DFT results

Crystal & Space group & System & Method & Remark & Formation energy from the elements [eV/atom] \\
\hline
lanthanum bismuth telluride (La$_{3}$Bi$_{2}$Te) & P$\bar{3}$m1, trigonal & - & LDA & doubtful: it includes the strain energy of another functional's geometry & -1.29 \\
intermetallic MgCdGa$_{7}$ & Imm2, orthorhombic & - & r2SCAN & - & 0.07 \\
Al$_{4}$Mn$_{3}$YO$_{12}$ & Im-3 & - & r2SCAN & not the ground state & -2.94 \\
LaB$_{4}$C$_{4}$ & P$\bar{6}$m2, hexagonal & - & optPBE-vdW & - & -0.21 \\
intermetallic V$_{2}$Ni$_{13}$ & P$\bar{1}$, triclinic & - & r2SCAN & - & -0.08 \\
scandium titanium manganese silicide (Sc$_{2}$TiMnSi$_{2}$) & P$\bar{4}$m2, tetragonal & - & r2SCAN & doubtful & -0.73 \\
Cs$_{2}$Zn$_{2}$STe$_{2}$ & C2/m, monoclinic & - & PBEsol+D3(BJ) & doubtful: it includes the strain energy of another functional's geometry & -0.81 \\
intermetallic Pd$_{4}$AuIn & C2/m, monoclinic & - & PBEsol & - & -0.33 \\
cobalt tin fluoride (CoSnF$_{6}$) & R$\bar{3}$, rhombohedral & - & PBEsol & - & -2.16 \\
HfSn$_{4}$SSe$_{9}$ & Cm, monoclinic & two-dimensional (2D) nanosheet, 1L nanosheet & rev-vdW-DF2 & doubtful: it includes the strain energy of another functional's geometry & -0.41 \\
platinum selenide (PtSe$_{2}$) & R$\bar{3}$m, rhombohedral & - & HSE06 & doubtful: it includes the strain energy of another functional's geometry & -0.49 \\
Bi2Sb2STe5 & P2/m & - & PET-OMAD-S+D3(BJ) (machine-learned potential) & - & -0.21 \\